Calculated properties

compound	space group	case	method	result	expt.
hafnium nitride Hf$_{6}$N$_{5}$	C2/m, #12	anion: N	r2SCAN	hydrolysis reaction energy ΔE for NH$_{3}$ generation -2.62 eV per H₂O	-
sodium palladium sulfide NaPd$_{3}$S$_{4}$	Pm$\bar{3}$n, #223	-	r2SCAN	density 5.38 g/cm3; energy above the lowest-energy combination of other phases 107 meV atom⁻¹; E$_{coh}$ per atom 3.66 eV atom⁻¹; total DOS at the Fermi energy 0.71 per eV per atom	-
lutetium zinc iron oxide LuZnFeO$_{4}$	R3m, #160	-	HSE06 (on a learned potential's structures, which DFT didn't relax again where its forces were small, with any size correction from that potential's own relaxations, and in HSE06's lattice)	lowest barrier to long-range interstitial Cu migration with the HSE06 hybrid functional 0.233 eV	-
Pb5Nb3O12F	P63/m	(0001) surface	r2SCAN	ΔE$_{ads}$ of undissociated H$_{2}$ at the r²SCAN level -0.06 eV	-
yttrium nickel phosphide YNi$_{4}$P$_{2}$	P4$_{2}$/mnm, #136	-	r2SCAN	calculated E$_{gap}$ 0.0 eV	-
ZnAlON	Pmn2$_{1}$, #31	-	r2SCAN	magnetization M 0.0 μ_B/atom	-
Ca$_{3}$Ni$_{2}$Ga$_{9}$ intermetallic	Immm, #71	(123)-oriented surface, treated as non-magnetic	r2SCAN	WF 3.8 eV	-
In4AsTe3	I4/mmm	-	r2SCAN	magnetization M 0.0 μ_B/atom	-
tungsten nitride W$_{2}$N	P6$_{3}$/mmc, #194	-	r2SCAN+rVV10	modulus of rigidity 144 GPa; elastic modulus 383 GPa	W2N (fcc, Fm-3m): Young's modulus = 295 GPa (film, 298 K, nanoindentation)
Sc3PtGe3	C2/m	(001) surface	r2SCAN	surface energy γ 1.3 J m⁻²	-
titanium tin sulfide Ti$_{15}$SnS$_{32}$	R$\bar{3}$m, #166	-	r2SCANh	atomic volume 20 Å³ per atom	-
orthorhombic Cu$_{2}$CdGeS$_{4}$	-	-	r2SCAN	high-frequency dielectric constant ε$_{∞}$ (r2SCAN) 7.82	-
beta-ZnP$_{2}$	-	Fe$_{i}$	the study of a defect in HSE06 (with r2SCAN's lattice and size correction)	HSE06 donor charge transition level below the conduction band minimum 0.52 eV; HSE06 depth of the defect's deepest level from the nearer band edge 0.52 eV	-
zirconium cobalt nitride Zr$_{6}$Co$_{2}$N	C2/m, #12	-	r2SCAN	enthalpy of formation -0.6 eV atom⁻¹	-
Hg$_{3}$TeS$_{2}$	Cc, #9	-	HSE06	calculated minimum direct band gap 0.09 eV; calculated band gap with SOC 0.00 eV	-
Ta3AsTe3	P63/m	(21-30) surface	r2SCAN	WF 4.5 eV	-